Within r²SCAN+rVV10, SiH2Cl2 on the fluorinated anatase TiO2(101) surface, terminal F 5.2 nm⁻², bridging F 5.2 nm⁻² (molecular adsorption, coverage 0.86 nm⁻²) is found to have a shortest adsorbate-surface Cl(ads)···Ti(surf) contact (non-bonded) of 4.13 Å, a largest change in silicon-chlorine bond length on adsorption of 0.006 Å and a largest change in silicon-hydrogen bond length on adsorption of -0.003 Å.